Computed values

According to r2SCAN, CsLa2H2S2 (#164) has a formation energy of -1.5 eV/atom.